Q: What does PBEsol on rescaled r2SCAN geometries give for an extra Ar atom in amorphous TaN (mean over cells, without zero-point energy) (remark: not checked against measurements; a saddle's energy may be too low, if the glass itself settled; leaves out a cell with no converged saddle; for H in metallic glasses such barriers are mostly above the measured ones; a learned potential made the glass)?
A: The EP per atom, from Ar gas is 8.28 eV and the diffusion energy barrier is 5.26 eV.

Task: estimate the r²SCAN result for an extra C atom in amorphous W64B20N16 (in one cell, at the highest saddle of the easiest endless path, with nearby atoms W 1.95, W 1.97, W 2.04, W 2.48 Å away, without zero-point energy) (remark: not checked against measurements; for H in metallic glasses such barriers are mostly above the measured ones; a learned potential made the glass).
Answer: EP per atom, from diamond 2.32 eV

Q: What does PBEsol on rescaled r2SCAN geometries give for a single Cl atom inserted into amorphous Ta50C25N25 (average over simulation cells, zero-point energy not included) (remark: not checked against measurements; for H in metallic glasses such barriers are mostly above the measured ones; a learned potential made the glass)?
A: The per-atom permeation barrier relative to gaseous Cl2 is 3.56 eV.

Task: estimate the PBEsol on rescaled r2SCAN geometries result for a single O atom inserted into amorphous Mo36Si18N46 (in one cell, at the highest saddle of the easiest endless path, with nearby atoms Si 1.61, Mo 1.89, N 2.22 Å away, without zero-point energy) (remark: not checked against measurements; for H in metallic glasses such barriers are mostly above the measured ones; a learned potential made the glass).
Answer: permeation activation energy (per atom, referenced to gas-phase triplet O2) -0.43 eV and diffusion energy barrier 2.50 eV

Q: What does PBEsol on rescaled r2SCAN geometries give for a single F atom inserted into amorphous Ru37Ta37N26 (single configuration, highest saddle point along the easiest infinite (percolating) pathway, Ta/Ta/N neighbours at 2.09/2.17/2.40 Å, no zero-point correction) (remark: not checked against measurements; for H in metallic glasses such barriers are mostly above the measured ones; a learned potential made the glass)?
A: The per-atom permeation barrier relative to gaseous F2 is -1.18 eV and the diffusion energy barrier is 2.78 eV.

Task: estimate the PBEsol on rescaled r2SCAN geometries result for a single O atom inserted into amorphous Cu50Ta50 (in one cell, at the highest saddle of the easiest endless path, with nearby atoms Ta 1.98, Cu 2.02, Ta 2.06, Ta 2.18, Ta 2.46 Å away, without zero-point energy) (remark: not checked against measurements; for H in metallic glasses such barriers are mostly above the measured ones; a learned potential made the glass).
Answer: permeation activation energy (per atom, referenced to gas-phase triplet O2) -2.02 eV

Task: estimate the r²SCAN result for a single B atom inserted into amorphous Ti60Ni40 (in one cell, at the highest saddle of the easiest endless path, with nearby atoms Ni 1.96, Ni 2.10, Ti 2.18, Ti 2.26, Ti 2.28, Ti 2.44, Ti 2.51 Å away, without zero-point energy) (remark: not checked against measurements; a learned potential made the glass).
Answer: Q_perm per atom, from α-rhombohedral B 0.31 eV and diffusion energy barrier 1.45 eV

Task: estimate the PBEsol on rescaled r2SCAN geometries result for an extra F atom in amorphous Ti42C17N41 (mean over cells, without zero-point energy) (remark: not checked against measurements; a cell of the glass isn't fully settled; the settled glass's own saddles weren't calculated, which makes the barrier unsure; for H in metallic glasses such barriers are mostly above the measured ones; a learned potential made the glass).
Answer: per-atom permeation barrier relative to gaseous F2 -1.55 eV

Q: What does PBEsol on rescaled r2SCAN geometries give for a single S atom inserted into amorphous TaN (in one cell, at the highest saddle of the easiest endless path, with nearby atoms N 1.65, Ta 2.42, Ta 2.59, Ta 2.60, Ta 2.67, Ta 2.86, Ta 3.05, Ta 3.07 Å away, without zero-point energy) (remark: not checked against measurements; the glass itself settled at a saddle, which makes this unsure; for H in metallic glasses such barriers are mostly above the measured ones; a learned potential made the glass)?
A: The permeation activation energy (per atom, referenced to gas-phase triplet S2) is 1.72 eV.

Task: estimate the PBEsol on rescaled r2SCAN geometries result for a single Cl atom inserted into amorphous Ru80P20 (in one cell, at the highest saddle of the easiest endless path, with nearby atoms Ru 2.20, Ru 2.24, Ru 2.24, Ru 2.27, Ru 2.29, Ru 2.74 Å away, without zero-point energy) (remark: not checked against measurements; for H in metallic glasses such barriers are mostly above the measured ones; a learned potential made the glass).
Answer: per-atom permeation barrier relative to gaseous Cl2 3.97 eV

Task: estimate the r²SCAN result for a single S atom inserted into amorphous W2N (in one cell, at the highest saddle of the easiest endless path, with nearby atoms W 2.29, W 2.35, W 2.38, W 2.40, W 2.40, N 2.48, N 2.59 Å away, without zero-point energy) (remark: not checked against measurements; the glass itself settled at a saddle, which makes this unsure; a cell of the glass isn't fully settled; the settled glass's own saddles weren't calculated, which makes the barrier unsure; for H in metallic glasses such barriers are mostly above the measured ones; a learned potential made the glass).
Answer: permeation activation energy (per atom, referenced to gas-phase triplet S2) 2.62 eV

Task: estimate the r²SCAN result for a single O atom inserted into amorphous Cu50Zr50 (average over simulation cells, zero-point energy not included) (remark: not checked against measurements; for H in metallic glasses such barriers are mostly above the measured ones; a learned potential made the glass).
Answer: permeation activation energy (per atom, referenced to gas-phase triplet O2) -3.98 eV

Q: What does PBEsol on rescaled r2SCAN geometries give for a single S atom inserted into amorphous WN (one cell, peak of the easiest percolating path (highest saddle), atoms nearby N 2.17 Å, W 2.25, 2.26, 2.58, 2.64, 2.84 Å, bare DFT energy without ZPE) (remark: not checked against measurements; an unconverged hop may be higher; for H in metallic glasses such barriers are mostly above the measured ones; a learned potential made the glass)?
A: The permeation activation energy (per atom, referenced to gas-phase triplet S2) is 2.71 eV.

Task: estimate the RPBE on rescaled r2SCAN geometries result for a single F atom inserted into amorphous Cu50Ta50 (in one cell, at the highest saddle of the easiest endless path, with nearby atoms Ta 2.12, Ta 2.17, Cu 2.27, Cu 2.32, Ta 2.34, Ta 2.66, Ta 2.72 Å away, without zero-point energy) (remark: not checked against measurements; for H in metallic glasses such barriers are mostly above the measured ones; a learned potential made the glass).
Answer: per-atom permeation barrier relative to gaseous F2 -0.51 eV and diffusion energy barrier 1.49 eV

Task: estimate the PBEsol on rescaled r2SCAN geometries result for a single O atom inserted into amorphous W2N (in one simulation cell, at the highest saddle point of the most favorable long-range diffusion path, 1.96, 2.03 and 2.05 Å from neighboring W atoms, excluding zero-point energy) (remark: not checked against measurements; a cell of the glass isn't fully settled; the settled glass's own saddles weren't calculated, which makes the barrier unsure; one hop may have a higher saddle; for H in metallic glasses such barriers are mostly above the measured ones; a learned potential made the glass).
Answer: permeation activation energy (per atom, referenced to gas-phase triplet O2) -0.99 eV